First-principles data

r2SCAN predicts that an O atom (bonded to 3 Ga; 2.84 Å from the defect) at an O vacancy (charge 0; the missing O was bonded to 1 In and 2 Ga; nearest metals Ga at 1.6 Å, Ga at 1.7 Å, In at 2.0 Å, Ga at 3.0 Å and Ga at 3.3 Å) in amorphous InGaZnO_x (In/Ga/Zn molar ratio 1/4/1) (remark: such values missed their lab check; a learned potential made the glass) has a ¹⁷O quadrupolar coupling constant C_Q of 4.96 MHz and an asymmetry η$_Q$ of the quadrupole coupling tensor of 0.35.

HSE06 on r2SCAN geometries gives an O atom (bonded to 1 In, 1 Ga and 2 Zn; to 1 Ga and 2 Zn without the defect; 2.15 Å from the defect) at an O vacancy (charge 0; the missing O was bonded to 2 Ga and 1 Zn; nearest metals Ga at 1.5 Å, Ga at 1.6 Å, Zn at 1.9 Å, Zn at 3.1 Å and Ga at 3.7 Å) in low-density amorphous InGaZnO$_4$ (5.24 g/cm³) (remark: such values missed their lab check; a learned potential made the glass) a ¹⁷O quadrupolar coupling constant C_Q of 3.26 MHz.